First-principles data

CsLiSO4 (P63), gap: HSE06, wavelength: 589, thickness: 500
functional: r2SCAN with independent particles and HSE06's gap, at 589 nm
refractive index n (λ = 589 nm): 1.56
birefringence at a wavelength of 589 nm: 0.003